Calculated properties

- monoclinic HfO2 [P21/c], In on Hf's site next to Ta on Hf's site, charge 0, atom: O with 1 Ta at 1.93 Å, 1 Hf at 2.08 Å and 1 In at 2.29 Å, 1.9 Å from the defect: DFT (r2SCAN) O Bader charge q (ground state) -1.24 e, change in O Bader charge relative to the perfect crystal 0.05 e